{"formula": "CaIn2OS3", "sg": "#8", "xc": "PBEsol", "electron effective mass m* [mₑ]": 0.25}
{"formula": "MgO4Y2", "sg": "#64", "xc": "HLE17", "electron effective mass m* [mₑ]": 1.28}
{"formula": "Ga4S7Sr", "sg": "#15", "xc": "HSE06", "electron effective mass m* [mₑ]": 0.31}
{"formula": "Ba2Li2S5Zr", "sg": "#12", "xc": "LDA", "electron effective mass m* [mₑ]": 0.50}
{"formula": "Cs2O5S2", "sg": "#1", "xc": "LDA", "remark": "doubtful", "electron effective mass m* [mₑ]": 2.39}
{"formula": "Cl6Cu2Sn", "sg": "#146", "xc": "TASK", "electron effective mass m* [mₑ]": 0.73}
{"formula": "AsSeCl", "sg": "P3m1", "xc": "GLLB-SC", "electron effective mass m* [mₑ]": 0.31}
{"formula": "CdMg3S3Se", "sg": "#25", "xc": "r2SCAN", "electron effective mass m* [mₑ]": 0.25}
{"formula": "CsRbS4Sc2", "sg": "#187", "xc": "HLE17", "electron effective mass m* [mₑ]": 1.01}
{"formula": "AlLiPdZr", "sg": "#216", "xc": "WC", "electron effective mass m* [mₑ]": 1.02}
{"formula": "Ba3ZnO4", "sg": "R-3c", "xc": "r2SCAN", "electron effective mass m* [mₑ]": 0.95}
{"formula": "AlGa5InP7", "sg": "#160", "xc": "PBEsol", "remark": "doubtful", "electron effective mass m* [mₑ]": 0.18}